Q: What does r2SCAN molecular dynamics give for one impact of a neutral 50 eV Ar atom on amorphous Si3N4 with NH2 and NH (rearranged configuration) (tilted 75° from normal incidence, impact parameter 0.93 Å relative to H 0.8 Å under the top and 1.55 Å relative to N 1.4 Å under the top, 0 K, depth referenced to the highest host atom (negative above)) (remark: one trajectory, not a mean; a learned potential made the glass)?
A: The potential energy gain after 0.8 fs is -0.05 eV, the potential energy gain after 5 fs is -0.01 eV, the potential energy gain after 9.2 fs is 0.38 eV, the potential energy gain after 13.4 fs is 2.22 eV, the potential energy gain after 17.8 fs is 5.06 eV and the potential energy gain after 18.6 fs is 5.48 eV.